We ran r2SCAN molecular dynamics on one impact of a neutral 50 eV Ar atom on Si(111) with one chemisorbed chlorine atom on every atop site (perpendicular incidence, target point 0.1 Å from the highest Si, line 0.10 Å from Cl lying 2.1 Å above the top and 0.10 Å from Si lying at the top, substrate at 0 K, depth zero at the host's highest atom and negative above it) (remark: one trajectory, not a mean) and found that its total kinetic energy of the slab atoms after 0.8 fs is 0.00 eV, its total kinetic energy of the slab atoms after 5 fs is 0.00 eV, its total kinetic energy of the slab atoms after 9.2 fs is 0.01 eV, its total kinetic energy of the slab atoms after 13.5 fs is 0.32 eV, its total kinetic energy of the slab atoms after 18.8 fs is 11.16 eV and its total kinetic energy of the slab atoms after 20.1 fs is 18.20 eV.